Computed values

In experiments on Ag (Fm-3m), the mean surface energy is 1.1 J/m² (at the melting point).
Task: estimate the DFT (LDA) result for the (001) surface of elemental silver in Fm3̄m (film 6.2 angstroms in thickness) (remark: doubtful: it includes the strain energy of another functional's geometry).
Answer: E_surf 1.29 J/m2

Task: estimate the PBE+D3(BJ) result for a sheet of TaMoS2Se2 in Cm (2 layers).
Answer: average nearest-neighbor distance 2.465 angstrom, z_max − z_min of the atomic positions 9.564 angstrom and average interlayer distance d 6.103 angstrom

Q: What does SevenNet-0 (machine-learned potential) give for ZrNi₄As₂ in P4₂/mnm?
A: The volume per atom is 13.5 Å3/atom.

Task: estimate the DFT-PBEsol result for Ga4AlP4As in Imm2.
Answer: hole eff. mass (directional harmonic avg.) 0.211 m_0, Hill-averaged shear modulus GH 49.62 GPa, Young's modulus (Voigt–Reuss–Hill average) 123.9 GPa, Poisson's ratio from the Hill-averaged bulk and shear moduli 0.248 and empirical-model Hv 7.493 GPa

Task: estimate the DFT-PBEsol result for Al4C in R-3m (remark: doubtful: it includes the strain energy of another functional's geometry).
Answer: ΔHf 0.40 eV/atom

In the lab, bulk As2S3 (amorphous) shows an optical gap of 2.4 eV (optical absorption and photoconductivity).
Q: What does HSE06@PBE give for a nanosheet of arsenic(III) sulfide in P1̄ (N = 2 layers)?
A: The calculated energy band gap is 2.84 eV.

Task: estimate the PET-MAD-S 1.6 (machine-learned potential) result for the (11-20) surface of θ-TaN in P-6m2 (4.4 Å film).
Answer: E_surf 3.38 J/m2

Task: estimate the PBE+D2 result for the neutral point defect V_Te (next to 6 Sb) in GeSb₂Se₂Te₂ in R3m (28-atom supercell, referenced to the pure elements) (remark: doubtful: it includes the strain energy of another functional's geometry).
Answer: formation energy 1.74 eV

Q: What does DFT-PBE give for the (112̄0) surface of HfTaNb₂N₄ in P3m1 (film 6.0 angstroms in thickness)?
A: The E_surf is 2.37 J/m2.

Task: estimate the revPBE result for the neutral point defect V_W (next to 6 S) in a sheet of W₃S₅Te (supercell of 27 atoms) (remark: doubtful).
Answer: workfunction 4.60 eV

Q: What does DFT-HSE06 give for the point defect P_Si (site 1 of 15) in GeSi₁₅ in P3m1 (1/45 substitution) (remark: doubtful)?
A: The net spin magnetisation per cell is 0.500 μ_B and the largest atomic spin magnetic moment is 0.015 μ_B.

Q: What does MACE-MPA-0 (machine-learned potential) give for Sr2PbMgNb2O9 in P-3m1?
A: The ΔHf is -2.74 eV/atom.

Q: What does PET-MAD-S 1.6 (machine-learned potential) give for the (100) surface of InGa2As3 in Imm2 (4.1 Å film)?
A: The E_surf is 0.51 J/m2.

Task: estimate the DFT-PBE result for the (100) surface of Zr₃Ga₂ in P4/mbm (film 10.9 angstroms in thickness).
Answer: average DOS within approximately ±0.2 eV of the Fermi level 1.240 states/eV per atom

Q: What does DFT-r2SCAN give for NaLi3PbO4 in P-1?
A: The max. Γ phonon freq. (computed cell) is 622.7 cm⁻¹.

Task: estimate the PBE+D3(BJ) result for the (112̄0) surface of CdHgBe₂S₄ in P3m1 (film 9.3 angstroms in thickness).
Answer: E_vac − E_CBM 3.62 eV